Simulation summary

scalar-relativistic MP2 predicts that an isolated pair of neutral Cl and Ta atoms (lowest electronic state found, relative to the separate atoms) (remark: not checked against measurements) has an interaction energy (0.9 Å apart) of 204.0 eV.